DFT results

Within r²SCAN, amorphous Ta80Ni20 (remark: a learned potential made the glass; some cells are partly ordered) is found to have a resistivity ρ at 300 K (Kubo-Greenwood) of 152 uOhm cm.